Compound, Symmetry, System, Method, Remark, Surface energy per unit area [J m⁻²]
Cs4Ta2S11, #29, (010) surface, r²SCAN+rVV10, -, 0.26
Ba2LaAs2Br, #164, (0001) surface, DFT-r2SCAN, -, 0.37
ordered Sn0.5Ge0.5Se, #160, (10-11) surface, DFT-r2SCAN, -, 0.26
Ba2LaGaO5, #14, (001) surface, DFT-r2SCAN, perhaps lowered by a distortion, 0.77
Pt6SbAsTe2, #187, (10-12) surface, r²SCAN+D4, -, 0.88
V3MoN4, Fmm2, (012) surface, DFT-r2SCAN, -, 2.92
Mn2NiBe, P4/nmm, (211) surface, DFT-r2SCAN, -, 2.27
Mg9Si5, #176, (11-20) surface, DFT-r2SCAN, -, 0.95
ZnBe2O3, #119, (100) surface, DFT-r2SCAN, -, 1.29
Sn5PoTe4, #160, (10-14) surface, r²SCAN+rVV10, -, 0.41
Os8Al4Ge3Si6, #9, (10-1) surface, DFT-r2SCAN, may be polar, 2.35
Cu6Be2Si3, #72, (031) surface, DFT-r2SCAN, perhaps lowered by a distortion, 0.81
GaSiSb, #92, (113) surface, DFT-r2SCAN, -, 0.74
Ba3N, P63/mcm, (21-30) surface, r²SCAN+rVV10, -, 0.30
BeWN2, #186, (10-10) surface, DFT-r2SCAN, -, 2.49
CoAl5Te3O18, #150, "(12-31) surface, spin polarization neglected", DFT-r2SCAN, may be polar, 1.71
Li2PtO3, Fddd, (131) surface, DFT-r2SCAN, -, 1.60
Pt2Sn3Sb, Pn-3m, (221) surface, DFT-r2SCAN, -, 0.49
KAu8Ga14, #139, (107) surface, r²SCAN+rVV10, -, 0.92
ordered In0.5Ga0.5N, #122, (111) surface, r²SCAN+rVV10, may be polar, 2.38
BePO2N, #9, (11-1) surface, DFT-r2SCAN, -, 1.58
CsTl3Br4, #221, (210) surface, r²SCAN+rVV10, -, 0.19
Ag3CuSi2Te6, #1, (-111) surface, r²SCAN+rVV10, may be polar, 0.41
WMoSe2S2, #26, (012) surface, r²SCAN+rVV10, may be polar, 1.25
CsAu2, #71, (015) surface, r²SCAN+rVV10, -, 0.43
HfAl2Ge, #139, (001) surface, DFT-r2SCAN, -, 1.28
TlNbSe3, #19, (100) surface, r²SCAN+rVV10, -, 0.40
MnAg3, #139, (001) surface, DFT-r2SCAN, -, 1.17
WC-type vanadium(III) nitride, -, (20-21) surface, DFT-r2SCAN, -, 3.25
BaSnTeO6, #149, (0001) surface, DFT-r2SCAN, may be polar, 2.01
SmAcBe2O5, #5, (11-1) surface, DFT-r2SCAN, -, 1.19
Mn4Ni3As4, #215, (321) surface, DFT-r2SCAN, -, 1.35